DFT results

TiVO4 [P-421m], (100) surface, 4.6 Å film
functional: DFT-r2SCAN
remark: doubtful: it includes the strain energy of another functional's geometry
surface energy γ: 0.92 J/m²

ordered InP0.5Sb0.5 (11-20) surface [P3m1, #156], 8.7 Å thick
functional: DFT-PBE
IP: 4.94 eV